Simulation summary

cubic Nb3Pt(110) with an orthorhombic TiSi(110) overlayer, coincidence cell 2 | r²SCAN+rVV10 | work of separation: 5.01 J/m² | shortest distance across: 2.35 Å | contact potential: -0.486 eV
orthorhombic Cs2S(001) with a tetragonal Ba2TiSi2O8(100) overlayer | r²SCAN+rVV10 | work of separation: 0.802 J/m² | shortest distance across: 2.98 Å | interface dipole: 0.348 eV